{"compound": "B at the Σ9 (114)[1-10] symmetric tilt grain boundary in bcc W", "system": "1.17 solute atoms per nm²", "method": "r2SCAN", "remark": "this method missed its lab check", "segregation energy at the most favorable segregation site, referenced to the lowest-energy bulk W site (negative means segregation is favorable) [eV]": -4.23}